tetragonal Pt-Ni-Au compound PtNi6Au [#123], ε_biax = -2.25% in the (001) plane, all other strains zero by PBEsol+DMFT => computed band gap 0.00 eV